{"compound": "La3AsS2", "space_group": "I4/mmm", "method": "a learned potential, at 300 K with vibrations, on a structure that the potential relaxed and DFT didn't", "volume at 300 K from a machine-learned potential including vibrational effects [Å³/atom]": 26.37}